When a N-site vacancy neighboring Hf on the Si site (VN–HfSi) in β-Si3N4 (P6_3/m, hexagonal) (N site with 3 Si ligands, mean bond length 1.73 Å, net spin moment 0 μB when the charge is +1 and 1 μB when it is 0) is calculated with r2SCAN + one-dimensional multiphonon theory with HSE06 coupling (remark: other routes probably dominate; such values missed their lab check badly, and real capture can be far faster), the hole capture cross section by direct multiphonon emission at 300 K for the defect in charge state 0 is 8.4e-19 cm². When Re on Ga's site in β-Ga2O3 (C2/m) (on the Ga site with 6 O neighbours at a mean 2.00 Å, net spin 2 μB at charge +2 and 3 μB at charge +1) is calculated with r2SCAN + one-dimensional multiphonon theory with HSE06 coupling (remark: the host also self-traps holes; from an extrapolated curve; other routes probably dominate; the repulsion is overstated; such values missed their lab check badly, and real capture can be far faster), the hole capture cross section by direct multiphonon emission at 300 K for the defect in charge state +1 is 1.1e-22 cm². When Os on the In site (OsIn) in bixbyite In2O3 (Ia-3, cubic) (In sublattice position coordinated by 6 O atoms, mean separation 2.19 Å, total spin magnetization 2 μB (charge state +3), 3 μB (charge state +2), metastable state of the +2 defect) is calculated with HSE06 + one-dimensional multiphonon theory (remark: from an extrapolated curve; other routes probably dominate; such values missed their lab check badly, and real capture can be far faster), the direct non-radiative multiphonon capture cross-section for electrons at 300 K, defect initially in charge state +3 is 1.6e-18 cm², the direct non-radiative multiphonon capture cross-section for electrons at 150 K, defect initially in charge state +3 is 2.1e-18 cm², the direct non-radiative multiphonon capture cross-section for electrons at 450 K, defect initially in charge state +3 is 1.4e-18 cm², the electron capture coefficient C_n at 300 K by direct multiphonon capture, initial charge state +3 is 4.1e-11 cm³/s and the activation energy of the electron capture cross-section near 300 K, charge state +3 is -0.01 eV. We ran DD-r2SCAN + one-dimensional multiphonon theory with HSE06 coupling on Ge on the Ga site neighboring F on the N site (GeGa–FN) in wurtzite GaN (P6_3mc, hexagonal) (total magnetic moment 1 μB for q = +2 and 0 μB for q = +1) (remark: one charge is never the lowest (negative U); the pair isn't bound at some charges; from an extrapolated curve; such values missed their lab check badly, and real capture can be far faster) and found that its direct non-radiative multiphonon capture cross-section for electrons at 300 K, defect initially in charge state +2 is 1.9e-15 cm². When Mg on Zn's site next to Zn on Ga's site in InGaZnO4 (P2/m) (with its cations ordered, net spin 1 μB at charge 0 and 0 μB at charge -1) is calculated with HSE06 + one-dimensional multiphonon theory (remark: from an extrapolated curve; near or past the s-wave limit, so it only shows fast capture; such values missed their lab check badly, and real capture can be far faster), the hole capture cross section by direct multiphonon emission at 300 K for the defect in charge state -1 is 2.9e-13 cm², the hole capture cross section by direct multiphonon emission at 150 K for the defect in charge state -1 is 6.6e-13 cm², the hole capture cross section by direct multiphonon emission at 450 K for the defect in charge state -1 is 1.7e-13 cm², the hole trapping coefficient at 300 K via direct multiphonon emission, trap charge state -1 prior to capture is 2.4e-06 cm³/s and the local Arrhenius activation energy of the cross-section for capturing a hole at charge -1, near 300 K is -0.03 eV. When substitutional Te neighboring substitutional B (TeSi–BSi) in diamond cubic Si (total magnetic moment 0 μB for q = +1 and 1 μB for q = 0) is calculated with HSE06 + one-dimensional multiphonon theory (remark: depends on the cell's size; other routes probably dominate; such values missed their lab check badly, and real capture can be far faster), the direct non-radiative multiphonon capture cross-section for electrons at 300 K, defect initially in charge state +1 is 2.2e-14 cm², the direct non-radiative multiphonon capture cross-section for electrons at 150 K, defect initially in charge state +1 is 3.4e-14 cm², the direct non-radiative multiphonon capture cross-section for electrons at 450 K, defect initially in charge state +1 is 1.9e-14 cm², the electron capture coefficient C_n at 300 K by direct multiphonon capture, initial charge state +1 is 4.6e-07 cm³/s and the activation energy of the electron capture cross-section near 300 K, charge state +1 is -0.01 eV. We ran HISS + one-dimensional multiphonon theory with HSE06 coupling on N on O's site in α-Al2O3 (R-3c) (net spin 1 μB at charge 0 and 0 μB at charge -1) (remark: other routes probably dominate; such values missed their lab check badly, and real capture can be far faster) and found that its hole capture cross section by direct multiphonon emission at 300 K for the defect in charge state -1 is 5.7e-20 cm². When P on Si's site next to a vacancy of Si in 4H-SiC (P63mc) (on the hexagonal site of Si and the quasi-cubic site of Si, net spin 1 μB at charge -2 and 0 μB at charge -3) is calculated with DD-r2SCAN + one-dimensional multiphonon theory with HSE06 coupling (remark: such values missed their lab check badly, and real capture can be far faster), the direct non-radiative multiphonon capture cross-section for electrons at 300 K, defect initially in charge state -2 is 1.6e-20 cm². We ran HSE06 + one-dimensional multiphonon theory on Pd on the Zr site (PdZr) in monoclinic ZrO2 (total magnetic moment 1 μB for q = +1 and 0 μB for q = 0) (remark: the same atoms are lower as another defect; the host also self-traps holes; from an extrapolated curve; such values missed their lab check badly, and real capture can be far faster) and found that its hole capture cross section by direct multiphonon emission at 300 K for the defect in charge state 0 is 2.5e-15 cm², its hole capture cross section by direct multiphonon emission at 150 K for the defect in charge state 0 is 3.2e-15 cm², its hole capture cross section by direct multiphonon emission at 450 K for the defect in charge state 0 is 2.2e-15 cm², its hole trapping coefficient at 300 K via direct multiphonon emission, trap charge state 0 prior to capture is 1.6e-08 cm³/s and its local Arrhenius activation energy of the cross-section for capturing a hole at charge 0, near 300 K is -0.01 eV. When N on the O site (NO) in cuprite Cu2O (total magnetic moment 1 μB for q = 0 and 0 μB for q = -1) is calculated with HSE06 + one-dimensional multiphonon theory (remark: from an extrapolated curve; other routes probably dominate; such values missed their lab check badly, and real capture can be far faster), the hole capture cross section by direct multiphonon emission at 300 K for the defect in charge state -1 is 5.2e-20 cm², the hole capture cross section by direct multiphonon emission at 150 K for the defect in charge state -1 is 2e-20 cm², the hole capture cross section by direct multiphonon emission at 450 K for the defect in charge state -1 is 1.8e-19 cm², the hole trapping coefficient at 300 K via direct multiphonon emission, trap charge state -1 prior to capture is 4.4e-13 cm³/s and the local Arrhenius activation energy of the cross-section for capturing a hole at charge -1, near 300 K is 0.06 eV.